Simulation summary

According to transition-state theory on optB88-vdW//r2SCAN+rVV10, the reaction Mo(CO)6 → Mo(CO)5* + CO at a full inhibitor layer of 2,2,6,6-tetramethyl-3,5-heptanedione (enol) (bound by Hthd + NH2* → C11H19O2* + NH3; 1.7 per nm²), less one molecule per cell, on amorphous Si3N4 with surface densities of 4.3 NH2 and 4.3 NH per nm² (in-plane cell area 1.16 nm², pressure of the gas 10 Pa) (remark: not checked against measurements; its edge-sharing tetrahedra may be unusually reactive; one patch of a glass that a learned potential made; the reference layer relaxed to a lower form; the slab has a lower form; with estimated vibrations) has a Arrhenius activation energy of the reaction from the adsorbed state (250 °C) of 1.19 eV, a log10 of the rate constant of the reaction from the adsorbed state in s⁻¹ (250 °C) of 0.7, a log10 of the reverse rate constant in s⁻¹ (250 °C) of 9.0 and a log10 of the reaction probability per collision (250 °C) of -8.7. At the transition-state theory on rev-vdW-DF2//r2SCAN+rVV10 level, the reaction [C4H7O2]* + Mo(CO)6 → [C4H7O2]Mo(CO)5* + CO at a full inhibitor layer of butanoic acid (bound by nPrCOOH + OH* → C4H7O2* + H2O; 3.4 per nm²) on amorphous SiO2 with 4.1 OH/nm² (in-plane cell area 1.45 nm², pressure of the gas 10 Pa) (remark: not checked against measurements; an unconfirmed saddle; one patch of a glass that a learned potential made; the slab has a lower form; with estimated vibrations) shows a Arrhenius activation energy of the reaction from the adsorbed state (250 °C) of 1.00 eV, a log10 of the rate constant of the reaction from the adsorbed state in s⁻¹ (250 °C) of 3.1, a log10 of the reverse rate constant in s⁻¹ (250 °C) of 11.1 and a log10 of the reaction probability per collision (250 °C) of -10.0. At the transition-state theory on r2SCAN+rVV10 level, the reaction [CH3S]* + MoCl5 → Cl* + [CH3S]MoCl4* at a full inhibitor layer of methanethiol (bound by MeSH → CH3S* + ½ H2; 8.1 per nm²) on clean tungsten (110) surface (in-plane cell area 1.48 nm², pressure of the gas 10 Pa) (remark: not checked against measurements; a lower path may exist; each molecule is taken to wait as the bound ion; from a constrained structure, not a true saddle; the adsorbed precursor is ionized, so this holds only at about one per cell; with estimated vibrations) shows a Arrhenius activation energy of the reaction from the adsorbed state (400 °C) of 2.38 eV, a log10 of the prefactor of the reaction from the adsorbed state in s⁻¹ (400 °C) of 11.4 and a log10 of the rate constant of the reaction from the adsorbed state in s⁻¹ (400 °C) of -6.4. At the transition-state theory on optB88-vdW//r2SCAN+rVV10 level, the reaction Ru(tmm)(CO)3 → Ru(tmm)(CO)2* + CO (Ru(tmm)(CO)3 = tricarbonyl(trimethylenemethane)ruthenium) at a full inhibitor layer of (dimethylamino)trimethylsilane (bound by SiMe3(NMe2) + H* → SiC3H9* + C2H7N; 2.5 per nm²) on amorphous HfO2 with 6.7 OH/nm² (in-plane cell area 1.19 nm², pressure of the gas 10 Pa) (remark: not checked against measurements; a higher saddle may lie on the way; an unconfirmed saddle; one patch of a glass that a learned potential made; with estimated vibrations) shows a Arrhenius activation energy of the reaction from the adsorbed state (250 °C) of 2.93 eV, a log10 of the rate constant of the reaction from the adsorbed state in s⁻¹ (250 °C) of -15.0, a log10 of the reverse rate constant in s⁻¹ (250 °C) of 8.0 and a log10 of the reaction probability per collision (250 °C) of -25.0. According to transition-state theory on r2SCAN+rVV10, the reaction O-H* + Mo(NMe2)4 → O-Mo(NMe2)3* + HNMe2 (Mo(NMe2)4 = tetrakis(dimethylamido)molybdenum) on amorphous Al2O3 with 7.2 OH per nm² (1.11 nm² cell, gas at 10 Pa) (remark: this method missed its lab check on sticking probabilities; a lower path may exist; a lower, reacted state exists; a structure isn't fully relaxed; one patch of a glass that a learned potential made; the slab has a lower form) has a Arrhenius activation energy of the reaction from the adsorbed state (250 °C) of 0.17 eV, a log10 of the prefactor of the reaction from the adsorbed state in s⁻¹ (250 °C) of 12.6, a log10 of the rate constant of the reaction from the adsorbed state in s⁻¹ (250 °C) of 11.0, a log10 of the reverse rate constant in s⁻¹ (250 °C) of 11.7 and a log10 of the reaction probability per collision (250 °C) of 0.0. According to transition-state theory on r2SCAN+rVV10, the reaction Mo(MeCp)(CO)2(NO) → O* + C8H7MoNO2* (Mo(MeCp)(CO)2(NO) = dicarbonyl(methylcyclopentadienyl)(nitrosyl)molybdenum) at a full inhibitor layer of acetylacetone (enol) (bound by Hacac → C5H7O2* + ½ H2; 3.4 per nm²) on bare (100) face of TiN (in-plane cell area 1.78 nm², pressure of the gas 10 Pa) (remark: not checked against measurements; its electronic state is in doubt; with estimated vibrations) has a Arrhenius activation energy of the reaction from the adsorbed state (250 °C) of 1.72 eV, a log10 of the prefactor of the reaction from the adsorbed state in s⁻¹ (250 °C) of 10.5 and a log10 of the rate constant of the reaction from the adsorbed state in s⁻¹ (250 °C) of -6.1. According to transition-state theory on rev-vdW-DF2//r2SCAN+rVV10, the reaction [CHO2]* + Mo(CO)6 → [CHO2]Mo(CO)5* + CO at a full inhibitor layer of HCOOH (bound by HCOOH → CHO2* + ½ H2; 7.2 per nm²), less one molecule per cell, on clean molybdenum (110) surface (in-plane cell area 1.54 nm², pressure of the gas 10 Pa) (remark: not checked against measurements; with estimated vibrations) has a Arrhenius activation energy of the reaction from the adsorbed state (250 °C) of 1.74 eV, a log10 of the rate constant of the reaction from the adsorbed state in s⁻¹ (250 °C) of -3.7, a log10 of the reverse rate constant in s⁻¹ (250 °C) of -2.1, a Arrhenius activation energy of desorption of the gaseous product (250 °C) of 1.66 eV, a log10 of the rate constant of desorption of the gaseous product in s⁻¹ (250 °C) of 1.6 and a log10 of the reaction probability per collision (250 °C) of -16.1. At the transition-state theory on optB88-vdW//r2SCAN+rVV10 level, the reaction Mo(PhEt)2 → Mo(PhEt)* + PhEt (Mo(PhEt)2 = bis(ethylbenzene)molybdenum) on hydroxylated monoclinic ZrO2(-111), with 4.5 bridging OH per nm² (1.33 nm² cell, gas at 10 Pa) (remark: r2SCAN+rVV10 missed its lab check on sticking probabilities; a higher saddle may lie on the way; a lower path may exist; an upper limit) shows a Arrhenius activation energy of the reaction from the adsorbed state (250 °C) of 1.65 eV, a log10 of the rate constant of the reaction from the adsorbed state in s⁻¹ (250 °C) of -2.3 and a log10 of the reaction probability per collision (250 °C) of -9.8. According to transition-state theory on optB88-vdW//r2SCAN+rVV10, the reaction Ru(tmm)(CO)3 → Ru(tmm)(CO)2* + CO* (Ru(tmm)(CO)3 = tricarbonyl(trimethylenemethane)ruthenium) at a full inhibitor layer of ethanol (bound by EtOH → C2H5O* + ½ H2; 4.7 per nm²), less one molecule per cell, on clean copper (111) surface (in-plane cell area 1.48 nm², pressure of the gas 10 Pa) (remark: not checked against measurements; from a constrained structure, not a true saddle; the inhibitors move aside, over an unknown barrier; the top may be a constrained point on the way into the layer; with estimated vibrations) has a Arrhenius activation energy of the reaction from the adsorbed state (250 °C) of 1.47 eV, a log10 of the rate constant of the reaction from the adsorbed state in s⁻¹ (250 °C) of -0.6, a log10 of the reverse rate constant in s⁻¹ (250 °C) of 3.2 and a log10 of the forward rate per site in s⁻¹, ignoring the reverse reaction (250 °C) of -7.7. According to transition-state theory on optB88-vdW//r2SCAN+rVV10, the reaction [C5H6O2]H* + Hf(NMe2)4 → [C5H6O2]Hf(NMe2)3* + HNMe2 (Hf(NMe2)4 = tetrakis(dimethylamido)hafnium) at a full inhibitor layer of acetylacetone (enol) (bound by Hacac → C5H7O2* + ½ H2; 2.5 per nm²), less one molecule per cell, on clean ruthenium (0001) surface (in-plane cell area 1.57 nm², pressure of the gas 10 Pa) (remark: not checked against measurements; a higher saddle may lie on the way; an unconfirmed saddle; with estimated vibrations) has a Arrhenius activation energy of the reaction from the adsorbed state (250 °C) of 0.05 eV, a log10 of the rate constant of the reaction from the adsorbed state in s⁻¹ (250 °C) of 8.2, a log10 of the reverse rate constant in s⁻¹ (250 °C) of 3.5 and a log10 of the reaction probability per collision (250 °C) of -1.4. At the transition-state theory on optB88-vdW//r2SCAN+rVV10 level, the reaction O-H* + TiCl4 → O-TiCl3* + HCl at a full inhibitor layer of acetic acid (bound by AcOH + OH* → C2H3O2* + H2O; 4.1 per nm²), less one molecule per cell, on amorphous TiO2 with 4.1 OH/nm² (in-plane cell area 1.46 nm², pressure of the gas 10 Pa) (remark: not checked against measurements; one patch of a glass that a learned potential made; with estimated vibrations) shows a Arrhenius activation energy of the reaction from the adsorbed state (250 °C) of 0.32 eV, a log10 of the rate constant of the reaction from the adsorbed state in s⁻¹ (250 °C) of 10.0, a log10 of the reverse rate constant in s⁻¹ (250 °C) of 8.7, a Arrhenius activation energy of desorption of the gaseous product (250 °C) of 0.29 eV, a log10 of the rate constant of desorption of the gaseous product in s⁻¹ (250 °C) of 12.4 and a log10 of the reaction probability per collision (250 °C) of -0.1. According to transition-state theory on HSE06-D3(BJ)//r2SCAN+rVV10, the reaction Ge-H* + Ge2H6 → Ge-GeH2(GeH3)* + H2 on hydrogen-passivated Si0.5Ge0.5(100)-(2×1) surface with a single H on every dimer atom (in-plane cell area 1.22 nm², pressure of the gas 10 Pa) (remark: r2SCAN+rVV10 missed its lab check on sticking probabilities; a lower path may exist; one random arrangement of the alloy) has a Arrhenius activation energy of the reaction from the adsorbed state (250 °C) of 1.92 eV, a log10 of the rate constant of the reaction from the adsorbed state in s⁻¹ (250 °C) of -6.1, a log10 of the reverse rate constant in s⁻¹ (250 °C) of -11.2 and a log10 of the reaction probability per collision (250 °C) of -17.5. At the transition-state theory on r2SCAN+rVV10 level, the reaction O-H* + Ru(EtCp)2 → O-Ru(EtCp)* + EtCpH (Ru(EtCp)2 = bis(ethylcyclopentadienyl)ruthenium) on amorphous Ta2O5 with 4.7 OH/nm² (in-plane cell area 1.27 nm², pressure of the gas 10 Pa) (remark: this method missed its lab check on sticking probabilities; one patch of a glass that a learned potential made; the slab has a lower form) shows a Arrhenius activation energy of the reaction from the adsorbed state (250 °C) of 1.51 eV, a log10 of the prefactor of the reaction from the adsorbed state in s⁻¹ (250 °C) of 11.5, a log10 of the rate constant of the reaction from the adsorbed state in s⁻¹ (250 °C) of -3.0, a log10 of the reverse rate constant in s⁻¹ (250 °C) of 10.9 and a log10 of the reaction probability per collision (250 °C) of -8.6. At the transition-state theory on ωB97M-V//r2SCAN+rVV10 level, the reaction HfCl4 → HfCl4 (which only trades Cl with the surface, and is left with no bond to it) on Si(100)-(2×1) with Cl-Si-Si-Cl surface dimers (one Cl per dimer atom) (in-plane cell area 1.18 nm², pressure of the gas 10 Pa) (remark: r2SCAN+rVV10 missed its lab check on sticking probabilities) shows a Arrhenius activation energy of the reaction from the adsorbed state (250 °C) of 0.81 eV, a log10 of the rate constant of the reaction from the adsorbed state in s⁻¹ (250 °C) of 3.5 and a log10 of the forward rate per site in s⁻¹, ignoring the reverse reaction (250 °C) of -5.9. According to transition-state theory on optB88-vdW//r2SCAN+rVV10, the reaction O-H* + MoOCl4 → O-MoOCl3* + HCl on amorphous Si2N2O surface model with NH2, OH and NH groups at respective areal densities of 1.7, 3.4 and 3.4 nm⁻² (in-plane cell area 1.18 nm², pressure of the gas 10 Pa) (remark: r2SCAN+rVV10 missed its lab check on sticking probabilities; its edge-sharing tetrahedra may be unusually reactive; one patch of a glass that a learned potential made; the slab has a lower form) has a Arrhenius activation energy of the reaction from the adsorbed state (250 °C) of 0.32 eV, a log10 of the rate constant of the reaction from the adsorbed state in s⁻¹ (250 °C) of 8.5 and a log10 of the reaction probability per collision (250 °C) of 0.0.